Calculated properties

According to r²SCAN+rVV10, the band of the antisymmetric N-C stretch of CH3 bonded to N (mixed with the rock of CH3 bonded to N; the higher in wavenumber of 2 such; one mode per cell) at the reacting site before the step O-Hf(C5H5)(NMe2)2* → O-HfH(C5H5)(NMe2)* + MeN=CH2 (earlier: HfCp(NMe2)3 binds at O-H and loses NMe2 as HNMe2) on low-cristobalite SiO2(101) (single-silanol coverage: 4.9 nm⁻²) (1.6 nm² cell) has an average length of the bonds undergoing the stretching vibration of 1.450 angstrom, a bond-parallel Cartesian force constant k∥ between the two bonded atoms of 20.2 eV/Å² and a portion of the band attributable to the stated motion of 50 %. According to rev-vdW-DF2, the band of the Si-Cl stretch of Cl bonded to Si (mixed with the motion of the slab's own bonds; 2 modes per cell) at the reacting site after the step SiH2Cl2(g) → SiH2Cl* + Cl* (at the two atoms of one dimer (bare Si and bare Si)) on (2×1) Si(001) with H termination everywhere else (2.4 nm² cell) (remark: the product may have lower forms) has an average length of the bonds undergoing the stretching vibration of 2.091 angstrom.